orthorhombic MoRh₂Cu in Pmmm, #47 / HISS / calculated bandgap 0.0 eV
monoclinic CsRbKAt₃ in C2/m, #12 / r2SCAN+SOC / calculated bandgap 2.7 eV
monoclinic Hf₃TaS₆TeSe in Cm, #8 / DFT-LDA / calculated bandgap 0.0 eV
trigonal HfTi₂SSe₅ in P3m1, #156, lattice fixed to that of HfSn₂SSe₅ / DFT (r2SCAN) / calculated bandgap 0.3 eV
triclinic K₄PtP₂S₈ in P1̄, #2 / hybrid DFT (HSE06) / calculated bandgap 3.3 eV
tetragonal RuPdAs in P4/nmm, #129 / hybrid DFT (HSE06) / calculated bandgap 0.0 eV
Zr4InGeN2 in P-6m2 / DFT (r2SCAN) / calculated bandgap 0.0 eV
trigonal Sc₃InGa₂N₆ in P3m1, #156 / BLYP / calculated bandgap 0.6 eV
tetragonal AlBAs₂ in P4̄m2, #115, (100) in-plane biaxial strain of -1% / hybrid DFT (HSE06) / calculated bandgap 1.2 eV
MnP-type NiSi / DFT (PBEsol) / calculated bandgap 0.0 eV [measured: band gap = 0 eV (metallic, no gap)]
Mg2YNbO6 in R3 / hybrid DFT (HSE06) / calculated bandgap 5.4 eV
orthorhombic Ba₂SrO₃ in Immm, #71, -1.5% uniaxial strain parallel to [010] / TASK / calculated bandgap 3.5 eV
tetragonal Ba₃Sn₂S₇ in I4/mmm, #139 / hybrid DFT (HSE06) / calculated bandgap 0.0 eV
LiAuCl2 in I-42d / PBE0 / calculated bandgap 3.2 eV
Ta2Nb2Mo3Pt in Pmmm / hybrid DFT (HSE06) / calculated bandgap 0.0 eV
NaLuO2 in R3m / hybrid DFT (HSE06) / calculated bandgap 5.1 eV
orthorhombic Nb₂Cu₃ in Immm, #71 / r2SCAN+SOC / calculated bandgap 0.0 eV
hexagonal Ta₂Hf₂MoP₅ in P6̄m2, #187 / hybrid DFT (HSE06) / calculated bandgap 0.0 eV
CaO2 in Cmcm / DFT (PBEsol) / calculated bandgap 2.3 eV
monoclinic ordered Mg₀.₂Cd₀.₈Se₀.₆S₀.₄ in C2, #5 / GW (G₀W₀@PBEsol) / calculated bandgap 1.8 eV
trigonal La₂CF₂ in P3̄m1, #164 / HISS+SOC / calculated bandgap 1.7 eV
pyrite-type MgSe₂ in Pa3̄, #205 / PBE0-1/3 / calculated bandgap 4.0 eV
HgSiF6 in R-3 / hybrid DFT (HSE06) / calculated bandgap 5.3 eV
In4NAs3 in P3m1, at 3 GPa / HISS / calculated bandgap 0.0 eV